Relaxed structures from a DFT study of B on Si's site at the C core of the 30° Shockley partial in SiC (F-43m)

They can include metastable forms and reference structures, such as a clean host or a free molecule. Learned potentials proposed many of the starting structures, and made any amorphous part.

The defect in the dipole's cell (BC288Si287, charge +1), relaxed in r2SCAN:
576
Lattice="16.4965 -15.1155 0.7512 15.6266 15.1155 -0.6638 0 0 12.3218" pbc="T T T"
C 9.607 7.225 -0.271
Si 20.336 5.359 -0.16
C 20.322 7.229 -0.168
Si 11.403 7.847 -0.191
Si 22.091 7.871 -0.226
C 11.421 9.749 -0.174
Si 13.265 2.822 -0.088
Si 18.611 2.836 -0.068
C 13.221 4.71 -0.14
C 18.573 4.716 -0.116
Si 15 5.338 -0.119
C 14.986 7.225 -0.133
Si 16.768 7.855 -0.128
C 16.774 9.739 -0.106
Si 13.222 10.367 -0.114
Si 18.557 10.368 -0.127
C 18.584 12.248 -0.078
Si 11.653 0.294 0.038
Si 16.936 0.313 0.045
C 16.855 2.198 -0.045
C 13.265 12.264 -0.047
Si 15.075 12.896 -0.026
C 9.965 -0.367 0.105
C 15.179 -0.318 0.058
Si 9.934 -2.257 0.205
Si 20.641 -2.198 0.195
C 22.521 -5.336 0.323
Si 8.237 -4.773 0.347
C 8.206 -2.958 0.269
C 24.325 -2.762 0.344
Si 24.313 -4.699 0.391
C 6.463 -5.394 0.456
Si 4.744 -2.24 0.525
Si 26.158 -2.21 0.617
C 4.735 -0.343 0.654
Si 3.056 0.312 0.737
C 31.677 -0.321 0.837
C 26.325 -0.302 0.862
Si 29.933 0.322 0.88
C 3.237 2.207 0.909
Si 5.067 2.803 0.97
Si 26.556 2.916 1.114
C 5.099 4.704 1.057
C 7.359 -0.514 1.243
Si 24.767 0.519 1.194
C 26.548 4.771 1.16
Si 6.905 5.306 1.19
Si 8.707 7.859 1.243
C 8.784 2.14 1.318
C 24.781 2.312 1.261
C 10.524 4.698 1.33
Si 22.993 5.394 1.292
C 22.985 7.252 1.299
Si 10.561 2.801 1.385
Si 21.257 2.863 1.415
C 15.902 4.711 1.431
C 21.236 4.734 1.374
Si 12.311 5.33 1.383
Si 17.673 5.344 1.422
C 12.303 7.225 1.364
C 17.657 7.224 1.409
Si 14.092 7.85 1.404
Si 19.431 7.857 1.381
C 14.105 9.743 1.426
C 19.43 9.731 1.4
Si 15.897 10.369 1.443
C 14.179 2.194 1.477
C 19.518 2.206 1.48
Si 15.945 2.826 1.481
C 15.937 12.26 1.501
Si 17.735 12.893 1.487
C 12.519 -0.325 1.618
C 17.858 -0.317 1.6
C 23.209 -0.283 1.609
Si 8.986 0.256 1.556
Si 14.272 0.308 1.587
Si 19.606 0.326 1.579
C 14.402 -12.9 1.682
Si 16.194 -12.27 1.664
C 16.232 -10.38 1.726
Si 18.022 -9.755 1.74
Si 16.219 -4.717 1.74
C 16.176 -2.832 1.693
Si 12.589 -2.21 1.699
Si 17.943 -2.204 1.693
Si 12.699 -9.725 1.771
C 12.691 -7.852 1.793
C 18.033 -7.863 1.765
Si 14.467 -7.225 1.763
Si 19.822 -7.243 1.803
C 14.447 -5.344 1.752
C 19.816 -5.344 1.786
Si 10.877 -4.725 1.809
Si 21.602 -4.719 1.836
C 10.833 -2.85 1.766
C 21.577 -2.814 1.778
Si 7.357 -2.31 1.803
Si 23.363 -2.187 1.822
C 23.415 -7.892 1.922
Si 9.131 -7.228 1.889
C 9.115 -5.363 1.897
C 25.217 -5.335 1.968
Si 5.578 -4.759 2.006
C 5.588 -2.895 2.041
Si 27.023 -4.737 2.104
Si 5.804 0.259 2.101
C 27.054 -2.827 2.17
Si 28.88 -2.22 2.248
C 2.188 -0.327 2.271
Si 0.447 0.315 2.317
C 28.992 -0.317 2.393
Si 27.279 0.366 2.462
C 5.991 2.146 2.504
C 27.378 2.241 2.633
Si 25.665 5.397 2.724
Si 7.817 2.734 2.78
Si 23.871 2.927 2.827
C 7.813 4.659 2.768
C 23.889 4.771 2.815
Si 9.605 5.312 2.843
C 9.607 7.225 2.81
C 13.218 4.707 2.941
Si 20.335 5.359 2.921
C 14.986 7.224 2.948
C 20.322 7.232 2.911
Si 11.402 7.85 2.89
Si 22.093 7.874 2.853
C 11.417 9.755 2.906
C 11.482 2.182 2.969
C 16.855 2.198 3.033
C 22.156 2.234 2.96
Si 13.261 2.817 2.995
Si 18.61 2.837 3.012
C 18.573 4.716 2.963
Si 14.999 5.336 2.963
Si 16.768 7.854 2.953
C 16.777 9.741 2.974
Si 13.218 10.369 2.966
Si 18.561 10.369 2.955
C 13.255 12.267 3.031
C 18.601 12.258 3.005
C 15.192 -0.32 3.132
C 20.521 -0.31 3.147
Si 11.576 0.299 3.132
Si 16.941 0.313 3.12
Si 22.236 0.37 3.091
Si 15.063 12.896 3.053
C 17.059 -12.905 3.194
Si 13.544 -12.252 3.241
Si 18.862 -12.279 3.207
C 13.504 -2.839 3.242
Si 15.264 -2.206 3.218
C 9.785 -0.344 3.211
C 13.567 -10.37 3.297
C 18.905 -10.386 3.281
Si 20.704 -9.773 3.337
Si 15.352 -9.743 3.276
C 15.355 -7.858 3.3
Si 11.8 -7.226 3.345
Si 17.137 -7.233 3.302
C 11.781 -5.354 3.336
C 17.122 -5.345 3.29
Si 13.546 -4.719 3.291
Si 18.902 -4.722 3.309
C 18.862 -2.83 3.258
Si 9.933 -2.22 3.306
Si 20.634 -2.202 3.28
C 10.028 -7.862 3.403
C 20.721 -7.871 3.357
Si 22.514 -7.253 3.435
C 22.518 -5.338 3.405
Si 8.215 -4.725 3.448
C 8.173 -2.818 3.443
C 24.318 -2.769 3.431
C 6.454 -5.375 3.535
Si 24.311 -4.705 3.476
Si 4.775 -2.245 3.62
Si 26.149 -2.21 3.703
C 4.947 -0.351 3.711
Si 3.152 0.299 3.8
C 26.296 -0.296 3.941
C 31.642 -0.322 3.915
Si 29.902 0.326 3.963
C 3.26 2.196 3.983
Si 5.077 2.801 4.044
C 5.104 4.704 4.131
Si 26.547 2.917 4.21
C 26.544 4.772 4.246
Si 6.907 5.308 4.268
Si 8.708 7.861 4.324
Si 24.751 0.521 4.365
C 8.751 2.124 4.418
C 24.771 2.315 4.355
C 10.517 4.691 4.413
Si 22.988 5.394 4.374
C 12.301 7.224 4.443
C 22.984 7.252 4.372
Si 10.55 2.79 4.474
Si 21.248 2.862 4.505
C 15.903 4.711 4.511
C 21.232 4.732 4.453
Si 12.308 5.327 4.464
Si 17.673 5.343 4.503
C 17.656 7.223 4.49
Si 14.091 7.849 4.484
Si 19.43 7.854 4.463
C 14.104 9.743 4.504
C 19.428 9.729 4.483
Si 15.896 10.369 4.522
Si 14.279 0.308 4.649
C 14.182 2.195 4.555
C 19.509 2.205 4.559
Si 15.947 2.826 4.56
C 15.934 12.26 4.575
Si 17.729 12.894 4.564
Si 16.187 -12.268 4.745
C 12.531 -0.328 4.667
C 17.842 -0.319 4.677
C 23.182 -0.287 4.684
Si 19.585 0.323 4.662
C 14.391 -12.899 4.763
C 16.228 -10.379 4.807
Si 18.019 -9.753 4.821
C 18.031 -7.862 4.846
Si 14.464 -7.226 4.845
C 14.443 -5.345 4.834
Si 16.216 -4.719 4.822
C 10.851 -2.856 4.833
C 16.17 -2.834 4.774
Si 12.601 -2.212 4.773
Si 17.936 -2.206 4.774
Si 8.926 0.255 4.821
Si 12.696 -9.725 4.856
C 12.688 -7.852 4.876
Si 19.82 -7.243 4.884
C 19.813 -5.345 4.867
Si 10.883 -4.732 4.881
Si 21.599 -4.72 4.919
C 21.57 -2.816 4.861
Si 23.354 -2.185 4.91
C 23.416 -7.891 5.001
Si 9.133 -7.239 4.956
C 9.122 -5.38 4.953
C 25.217 -5.335 5.05
Si 5.575 -4.765 5.102
Si 7.338 -2.298 5.107
Si 27.02 -4.73 5.188
C 5.577 -2.902 5.151
C 27.048 -2.818 5.256
Si 28.874 -2.216 5.331
C 2.197 -0.324 5.314
Si 0.45 0.316 5.37
Si 5.722 0.285 5.364
C 28.975 -0.313 5.48
Si 27.252 0.367 5.59
C 5.956 2.175 5.602
C 7.34 -0.492 5.685
C 27.371 2.242 5.721
C 7.808 4.669 5.85
Si 25.655 5.404 5.813
Si 7.798 2.751 5.874
Si 23.863 2.934 5.926
C 23.878 4.785 5.893
Si 9.604 5.315 5.925
C 9.608 7.227 5.891
Si 22.091 7.866 5.934
C 11.5 2.184 6.048
C 22.147 2.228 6.037
C 13.223 4.711 6.021
C 18.572 4.715 6.044
Si 15.001 5.338 6.043
Si 20.335 5.357 6.003
C 14.986 7.225 6.028
C 20.321 7.228 5.992
Si 11.403 7.851 5.969
Si 16.767 7.853 6.034
C 11.42 9.755 5.984
Si 13.221 10.37 6.046
Si 18.553 10.365 6.039
C 16.853 2.196 6.115
Si 13.269 2.823 6.074
Si 18.608 2.835 6.095
C 16.772 9.738 6.054
C 18.572 12.248 6.087
C 13.264 12.267 6.108
Si 15.074 12.897 6.134
C 15.176 -0.32 6.216
C 20.488 -0.309 6.211
Si 11.665 0.297 6.204
Si 16.932 0.311 6.203
Si 22.213 0.351 6.172
C 17.06 -12.905 6.267
Si 13.536 -12.253 6.326
Si 18.865 -12.279 6.282
C 13.497 -2.835 6.328
C 18.854 -2.834 6.337
Si 15.259 -2.205 6.301
C 9.974 -0.364 6.275
C 13.565 -10.372 6.379
C 18.906 -10.387 6.356
Si 20.706 -9.775 6.415
Si 15.35 -9.745 6.358
C 15.354 -7.86 6.38
C 20.721 -7.873 6.436
Si 11.795 -7.222 6.429
Si 17.136 -7.235 6.383
C 11.774 -5.348 6.421
C 17.12 -5.347 6.37
Si 13.542 -4.717 6.375
Si 18.899 -4.724 6.39
Si 9.983 -2.254 6.395
Si 20.622 -2.198 6.358
C 10.02 -7.847 6.49
Si 22.515 -7.253 6.515
C 22.518 -5.339 6.486
Si 8.252 -4.806 6.534
C 8.27 -2.989 6.535
C 24.316 -2.768 6.51
C 6.463 -5.392 6.614
Si 24.312 -4.7 6.558
Si 4.716 -2.236 6.714
Si 26.145 -2.183 6.799
C 4.735 -0.339 6.815
Si 3.051 0.315 6.899
C 31.671 -0.32 6.987
Si 29.925 0.324 7.038
C 26.282 -0.278 7.073
C 3.236 2.208 7.069
Si 5.062 2.813 7.135
C 5.098 4.71 7.219
Si 26.522 2.913 7.296
C 26.543 4.773 7.326
C 7.367 -0.504 7.423
C 24.747 2.354 7.423
Si 6.905 5.309 7.353
Si 8.708 7.862 7.406
C 8.785 2.143 7.478
Si 10.563 2.803 7.548
C 10.525 4.7 7.491
C 21.234 4.734 7.536
Si 12.312 5.331 7.543
Si 22.988 5.404 7.457
C 12.304 7.227 7.523
C 22.983 7.26 7.459
Si 19.433 7.859 7.544
C 14.181 2.195 7.639
C 19.512 2.206 7.643
Si 15.947 2.826 7.643
Si 21.256 2.859 7.584
C 15.903 4.711 7.593
Si 17.674 5.344 7.584
C 17.658 7.225 7.57
Si 14.093 7.852 7.564
C 14.106 9.745 7.586
C 19.433 9.733 7.56
Si 15.899 10.371 7.605
C 23.086 -0.31 7.692
Si 9 0.262 7.734
Si 19.587 0.322 7.739
Si 24.719 0.537 7.749
C 15.94 12.262 7.663
Si 17.74 12.894 7.661
C 14.397 -12.9 7.84
Si 16.191 -12.27 7.824
C 12.526 -0.326 7.782
C 17.843 -0.319 7.761
Si 14.277 0.309 7.75
C 16.23 -10.381 7.887
Si 18.021 -9.757 7.901
Si 12.693 -9.726 7.936
C 18.031 -7.865 7.926
Si 14.464 -7.226 7.925
C 14.445 -5.346 7.913
C 19.81 -5.35 7.947
Si 16.216 -4.719 7.902
C 10.847 -2.851 7.948
C 16.171 -2.834 7.854
C 21.556 -2.826 7.938
Si 12.598 -2.21 7.872
Si 17.936 -2.206 7.855
C 12.689 -7.852 7.955
Si 19.82 -7.245 7.964
Si 10.879 -4.726 7.979
Si 21.594 -4.722 7.998
Si 23.329 -2.171 7.967
C 23.415 -7.89 8.083
Si 9.132 -7.227 8.062
C 9.119 -5.368 8.079
C 25.22 -5.333 8.129
Si 7.369 -2.302 8.053
Si 5.582 -4.756 8.176
C 5.594 -2.892 8.2
Si 27.026 -4.732 8.265
C 27.063 -2.828 8.331
Si 5.8 0.266 8.275
Si 28.888 -2.217 8.408
C 2.188 -0.326 8.43
Si 0.447 0.315 8.475
C 29.025 -0.319 8.553
Si 27.304 0.338 8.638
C 5.988 2.15 8.662
C 27.378 2.232 8.794
Si 7.816 2.732 8.946
C 7.813 4.658 8.929
Si 25.661 5.402 8.891
Si 23.884 2.964 8.994
C 23.877 4.806 8.98
Si 9.605 5.311 9.005
C 9.608 7.225 8.971
Si 11.403 7.849 9.05
Si 22.095 7.885 9.018
C 11.482 2.18 9.13
C 22.165 2.23 9.12
C 13.219 4.707 9.102
C 18.575 4.718 9.125
Si 15 5.337 9.124
Si 20.338 5.363 9.083
C 14.988 7.226 9.109
C 20.325 7.236 9.073
Si 16.771 7.857 9.115
C 16.782 9.745 9.135
C 11.421 9.75 9.065
Si 13.22 10.369 9.127
Si 18.571 10.376 9.122
Si 22.218 0.343 9.236
C 16.857 2.199 9.197
Si 13.26 2.817 9.157
Si 18.612 2.837 9.175
C 13.262 12.265 9.192
C 18.626 12.263 9.174
Si 15.068 12.896 9.215
C 15.195 -0.32 9.299
C 20.492 -0.31 9.307
Si 11.576 0.295 9.296
Si 16.943 0.314 9.286
C 17.059 -12.904 9.352
Si 13.536 -12.256 9.402
Si 18.862 -12.279 9.37
C 18.906 -10.386 9.442
Si 15.351 -9.744 9.437
C 13.51 -2.839 9.409
C 18.855 -2.833 9.419
Si 15.267 -2.205 9.383
Si 20.625 -2.2 9.439
C 9.793 -0.347 9.371
C 13.567 -10.372 9.458
Si 20.705 -9.772 9.502
C 15.355 -7.859 9.46
C 20.722 -7.87 9.519
Si 11.801 -7.224 9.508
Si 17.136 -7.234 9.463
C 11.785 -5.354 9.501
C 17.121 -5.346 9.451
Si 13.548 -4.719 9.455
Si 18.9 -4.723 9.47
Si 9.901 -2.226 9.492
C 10.031 -7.859 9.57
Si 22.516 -7.249 9.596
C 22.522 -5.333 9.564
Si 8.206 -4.681 9.635
Si 24.316 -4.689 9.632
C 24.331 -2.749 9.58
C 6.458 -5.369 9.699
C 8.139 -2.787 9.698
Si 4.827 -2.244 9.815
Si 26.181 -2.193 9.873
C 4.943 -0.348 9.868
Si 3.155 0.296 9.963
C 31.658 -0.323 10.076
Si 29.923 0.322 10.124
Si 24.784 0.534 10.132
C 3.26 2.195 10.144
C 26.424 -0.315 10.172
Si 5.081 2.791 10.212
C 5.106 4.698 10.294
Si 26.546 2.919 10.37
C 26.553 4.778 10.406
Si 6.907 5.306 10.43
C 24.788 2.348 10.507
Si 22.99 5.405 10.537
C 22.984 7.26 10.54
Si 8.707 7.862 10.484
C 8.742 2.103 10.577
Si 10.54 2.778 10.635
C 10.514 4.684 10.574
C 21.235 4.735 10.616
Si 12.306 5.323 10.624
C 12.3 7.221 10.604
Si 14.091 7.849 10.645
Si 19.438 7.867 10.624
C 19.443 9.744 10.646
C 14.182 2.195 10.717
C 19.517 2.207 10.724
Si 15.948 2.828 10.722
Si 21.26 2.862 10.657
C 15.905 4.713 10.673
Si 17.676 5.347 10.664
C 17.662 7.229 10.651
C 14.106 9.742 10.666
Si 15.898 10.37 10.683
C 15.938 12.261 10.737
Si 17.739 12.894 10.725
C 12.532 -0.328 10.83
C 17.85 -0.317 10.85
C 23.216 -0.269 10.808
Si 14.279 0.308 10.812
Si 19.596 0.325 10.825
C 14.397 -12.899 10.92
Si 16.189 -12.268 10.904
C 16.175 -2.832 10.938
Si 12.598 -2.212 10.935
Si 17.94 -2.204 10.938
C 16.23 -10.379 10.967
Si 18.02 -9.752 10.982
Si 12.699 -9.722 11.015
C 18.033 -7.861 11.006
C 12.693 -7.85 11.038
Si 14.467 -7.224 11.006
Si 19.822 -7.24 11.045
C 14.447 -5.344 10.997
C 19.816 -5.343 11.027
Si 10.881 -4.728 11.043
Si 16.219 -4.718 10.984
C 10.853 -2.857 10.996
C 21.578 -2.81 11.016
Si 23.363 -2.156 11.048
Si 8.892 0.204 10.973
Si 9.133 -7.231 11.117
C 9.124 -5.378 11.115
Si 21.603 -4.713 11.076
C 23.416 -7.891 11.162
C 25.219 -5.333 11.208
Si 5.6 -4.722 11.266
Si 27.026 -4.739 11.347
C 5.695 -2.862 11.324
B 7.319 -2.3 11.342
C 27.066 -2.84 11.418
Si 28.889 -2.217 11.494
C 2.199 -0.325 11.477
Si 5.747 0.242 11.52
Si 0.455 0.314 11.535
C 29.025 -0.318 11.653
Si 27.303 0.347 11.699
C 7.33 -0.622 11.788
C 5.966 2.151 11.764
C 27.391 2.233 11.874
Si 7.798 2.741 12.031
Si 23.892 2.933 12.044
C 7.807 4.664 12.01
Si 25.662 5.407 11.966
C 23.888 4.782 12.059
Si 9.602 5.311 12.084
C 11.497 2.182 12.208
C 22.169 2.24 12.199
Si 22.26 0.374 12.292
C 17.062 -12.905 12.428
Si 18.866 -12.28 12.443
C 20.536 -0.306 12.387
Si 13.545 -12.254 12.483
C 13.571 -10.371 12.539
C 18.907 -10.386 12.517
Si 15.354 -9.743 12.518
C 15.358 -7.858 12.541
Si 17.139 -7.232 12.543
C 17.125 -5.344 12.532
Si 13.544 -4.715 12.535
C 13.5 -2.834 12.488
C 18.867 -2.828 12.499
Si 15.261 -2.204 12.463
Si 20.707 -9.777 12.576
C 20.723 -7.873 12.597
C 10.023 -7.846 12.649
Si 11.798 -7.22 12.588
C 11.776 -5.347 12.581
Si 18.905 -4.72 12.55
Si 22.516 -7.253 12.675
